First-principles data

- amorphous InGaZnO4 with a low mass density of 4.75 g cm⁻³, In atom (bonded to 5 O at 2.04 to 2.38 Å), quenched, defect-free, sample ID 2: HSE06 on r²SCAN geometries (remark: such values missed their lab check, which had only other elements; a learned potential made the glass) C_Q(¹¹⁵In) -199 MHz